According to HSE06, N on O's site next to Si on Hf's site in HfO2 [Pca21] (in its lowest form at each charge) (remark: not checked against measurements) has a lowest eigenvalue of the elastic dipole tensor in charge state +1, with the Fermi level at the VBM (positive for lattice expansion) of -6.7 eV, an elastic dipole tensor, middle principal component, q = +1, EF at VBM, positive if the defect expands the lattice of 2.2 eV and an elastic dipole tensor, max. principal value (q = +1, EF at VBM, > 0 for expansion) of 13.0 eV.
According to DD-r2SCAN, tungsten incorporated on the silicon sublattice in 3C-SiC [F-43m] (lowest-energy structure taken separately for each charge) (remark: not checked against measurements) has a lowest eigenvalue of the elastic dipole tensor in charge state +1, with the Fermi level at the VBM (positive for lattice expansion) of 8.5 eV, an elastic dipole tensor, middle principal component, q = +1, EF at VBM, positive if the defect expands the lattice of 8.5 eV and an elastic dipole tensor, max. principal value (q = +1, EF at VBM, > 0 for expansion) of 12.0 eV.